{"formula": "amorphous indium zinc oxide with an atomic In:Zn ratio of 5:1", "case": "In atom (bonded to 4 O; to 5 O without the defect; 2.57 Å from the defect) at an O vacancy (charge 0; the missing O was bonded to 4 In; nearest metals In at 2.1 Å, In at 2.2 Å, In at 2.6 Å, In at 2.7 Å and Zn at 3.3 Å)", "xc": "r²SCAN", "remark": "not checked against measurements; a learned potential made the glass; the structure isn't a minimum in HSE06; with the core hole its sign may differ", "initial-state In 1s binding-energy shift (relative to its element's mean in the defect-free film) [eV]": 0.35, "initial-state In 1s binding-energy shift (relative to the same atom without the defect) [eV]": 0.13}
{"formula": "amorphous InGaZnO4 quenched at 270 K/ps", "case": "In atom (bonded to 4 O; 3.57 Å from the defect) at an O vacancy (charge +2; the missing O was bonded to 2 In, 1 Ga and 1 Zn; nearest metals In at 2.3 Å, Zn at 2.5 Å, In at 3.0 Å, Ga at 3.3 Å and Ga at 3.4 Å)", "xc": "r²SCAN", "remark": "not checked against measurements; a learned potential made the glass; includes a lasting rearrangement of the glass; without the cell's charged background, about 0.2 eV higher per unit of positive charge; with the core hole its sign may differ", "initial-state In 1s binding-energy shift (relative to its element's mean in the defect-free film) [eV]": -0.16, "initial-state In 1s binding-energy shift (relative to the same atom without the defect) [eV]": -0.21}
{"formula": "amorphous In-Ga-Zn oxide (In:Ga:Zn = 3:1:2)", "case": "In atom (bonded to 6 O; 3.94 Å from the defect) at interstitial H (charge -1; as a hydroxyl; nearest metals Ga at 2.5 Å, In at 2.8 Å, Zn at 2.8 Å, Zn at 3.2 Å and Ga at 3.3 Å)", "xc": "r²SCAN", "remark": "not checked against measurements; a learned potential made the glass; it may ionize in a larger cell; metals trap two of the electrons, and in HSE06 such forms are almost never as stable as charge +1; without the cell's charged background, about 0.2 eV higher per unit of positive charge; with the core hole its sign may differ", "initial-state In 1s binding-energy shift (relative to its element's mean in the defect-free film) [eV]": -0.28, "initial-state In 1s binding-energy shift (relative to the same atom without the defect) [eV]": 0.09}
{"formula": "amorphous 2:1:1 indium-gallium-zinc oxide", "case": "In atom (bonded to 5 O; to 6 O without the defect; 2.45 Å from the defect) at an O vacancy (charge +2; the missing O was bonded to 2 In and 1 Zn; nearest metals In at 2.5 Å, In at 2.5 Å, Zn at 2.6 Å, Ga at 2.7 Å and Ga at 3.4 Å)", "xc": "r²SCAN", "remark": "not checked against measurements; a learned potential made the glass; without the cell's charged background, about 0.2 eV higher per unit of positive charge; with the core hole its sign may differ", "initial-state In 1s binding-energy shift (relative to its element's mean in the defect-free film) [eV]": -0.03, "initial-state In 1s binding-energy shift (relative to the same atom without the defect) [eV]": 0.34}
{"formula": "amorphous 3:1:1 indium-gallium-zinc oxide", "case": "In atom (bonded to 5 O and 1 H; to 6 O without the defect; 1.83 Å from the defect) at an O vacancy holding one H (charge -1; as H on metal; the missing O was bonded to 3 In; nearest metals In at 1.8 Å, In at 2.0 Å, In at 2.5 Å, Zn at 2.6 Å and In at 3.6 Å)", "xc": "r²SCAN", "remark": "not checked against measurements; a learned potential made the glass; metals trap two of the electrons, and in HSE06 such forms are almost never as stable as charge +1; without the cell's charged background, about 0.2 eV higher per unit of positive charge; with the core hole its sign may differ", "initial-state In 1s binding-energy shift (relative to its element's mean in the defect-free film) [eV]": -0.01, "initial-state In 1s binding-energy shift (relative to the same atom without the defect) [eV]": -0.30}
{"formula": "a-In2O3", "case": "In atom (bonded to 5 O; 3.50 Å from the defect) at interstitial H (charge -1; as H on metal; nearest metals In at 1.8 Å, In at 2.0 Å, In at 2.8 Å, In at 3.2 Å and In at 3.3 Å)", "xc": "r²SCAN", "remark": "not checked against measurements; a learned potential made the glass; usually not the lowest form at this charge; without the cell's charged background, about 0.2 eV higher per unit of positive charge; with the core hole its sign may differ", "initial-state In 1s binding-energy shift (relative to its element's mean in the defect-free film) [eV]": -0.13, "initial-state In 1s binding-energy shift (relative to the same atom without the defect) [eV]": -0.14}
{"formula": "amorphous In-Ga oxide (In:Ga = 3:1)", "case": "In atom (bonded to 5 O; 3.66 Å from the defect) at an O vacancy holding one H (charge +1; as H on metal; the missing O was bonded to 1 In and 2 Ga; nearest metals Ga at 2.1 Å, In at 2.3 Å, Ga at 2.7 Å, Ga at 3.3 Å and In at 3.5 Å)", "xc": "r²SCAN", "remark": "not checked against measurements; a learned potential made the glass; without the cell's charged background, about 0.2 eV higher per unit of positive charge; with the core hole its sign may differ", "initial-state In 1s binding-energy shift (relative to its element's mean in the defect-free film) [eV]": 0.13, "initial-state In 1s binding-energy shift (relative to the same atom without the defect) [eV]": 0.32}
{"formula": "amorphous indium zinc oxide with an atomic In:Zn ratio of 1:1", "case": "In atom (bonded to 5 O; to 6 O without the defect; 3.19 Å from the defect) at an O vacancy holding two H (charge +2; as one H on metal and a hydroxyl; the missing O was bonded to 4 In; nearest metals In at 2.0 Å, In at 2.1 Å, In at 2.4 Å, In at 2.6 Å and In at 3.5 Å)", "xc": "r²SCAN", "remark": "not checked against measurements; a learned potential made the glass; without the cell's charged background, about 0.2 eV higher per unit of positive charge; with the core hole its sign may differ", "initial-state In 1s binding-energy shift (relative to its element's mean in the defect-free film) [eV]": 0.27, "initial-state In 1s binding-energy shift (relative to the same atom without the defect) [eV]": 0.24}
{"formula": "amorphous 4:2:3 indium-gallium-zinc oxide", "case": "In atom (bonded to 5 O; 2.26 Å from the defect) at an O vacancy holding two H (charge +2; as one H on metal and a hydroxyl; the missing O was bonded to 3 In; nearest metals In at 2.0 Å, In at 2.2 Å, In at 2.2 Å, Ga at 3.0 Å and Zn at 3.1 Å)", "xc": "r²SCAN", "remark": "not checked against measurements; a learned potential made the glass; without the cell's charged background, about 0.2 eV higher per unit of positive charge; with the core hole its sign may differ", "initial-state In 1s binding-energy shift (relative to its element's mean in the defect-free film) [eV]": 0.74, "initial-state In 1s binding-energy shift (relative to the same atom without the defect) [eV]": 0.74}
{"formula": "amorphous 1:2:1 indium-gallium-zinc oxide", "case": "In atom (bonded to 5 O; to 6 O without the defect; 2.95 Å from the defect) at an O vacancy holding one H (charge +1; as H on metal; the missing O was bonded to 1 In, 1 Ga and 1 Zn; nearest metals Ga at 1.7 Å, Zn at 1.9 Å, In at 2.9 Å, Zn at 3.5 Å and Ga at 3.5 Å)", "xc": "r²SCAN", "remark": "not checked against measurements; a learned potential made the glass; includes a lasting rearrangement of the glass; without the cell's charged background, about 0.2 eV higher per unit of positive charge; with the core hole its sign may differ", "initial-state In 1s binding-energy shift (relative to its element's mean in the defect-free film) [eV]": 0.02, "initial-state In 1s binding-energy shift (relative to the same atom without the defect) [eV]": 0.08}
{"formula": "amorphous In-Ga-Zn oxide (In:Ga:Zn = 4:1:1)", "case": "In atom (bonded to 5 O; to 6 O without the defect; 2.77 Å from the defect) at an O vacancy (charge +2; the missing O was bonded to 3 In and 1 Ga; nearest metals Ga at 1.6 Å, In at 2.1 Å, In at 2.5 Å, In at 2.8 Å and In at 3.3 Å)", "xc": "r²SCAN", "remark": "not checked against measurements; a learned potential made the glass; without the cell's charged background, about 0.2 eV higher per unit of positive charge; with the core hole its sign may differ", "initial-state In 1s binding-energy shift (relative to its element's mean in the defect-free film) [eV]": -0.09, "initial-state In 1s binding-energy shift (relative to the same atom without the defect) [eV]": 0.01}
{"formula": "amorphous In-Ga-Zn oxide (In:Ga:Zn = 5:1:3)", "case": "In atom (bonded to 4 O; to 5 O without the defect; 2.58 Å from the defect) at an O vacancy (charge +2; the missing O was bonded to 4 In; nearest metals In at 2.1 Å, In at 2.4 Å, In at 2.5 Å, In at 2.6 Å and Zn at 3.7 Å)", "xc": "r²SCAN", "remark": "not checked against measurements; a learned potential made the glass; without the cell's charged background, about 0.2 eV higher per unit of positive charge; with the core hole its sign may differ", "initial-state In 1s binding-energy shift (relative to its element's mean in the defect-free film) [eV]": 0.70, "initial-state In 1s binding-energy shift (relative to the same atom without the defect) [eV]": 0.41}